Simulation summary

Task: estimate the HSE result for As on Si's site next to O on C's site in 4H-SiC [P63mc] (in its lowest form at each charge) (remark: not checked against measurements).
Answer: relaxation volume (charge state +2, electron reservoir at the VBM) 3.2 Å³, relaxation volume ΔV_rel of the +2 charge state, Fermi energy at the conduction band edge 3.9 Å³, gradient of formation energy against tensile biaxial strain, (001) plane, charge +2, p-type limit (E_F at VBM) -202 meV/%, strain sensitivity of the defect formation energy under [100] uniaxial tensile stress, signed minimum over orientations (q = +2, Fermi level at VBM) -118 meV/% and formation energy change per unit tensile strain under [100] uniaxial stress, highest value over orientations, q = +2, E_F at the valence band maximum -3 meV/%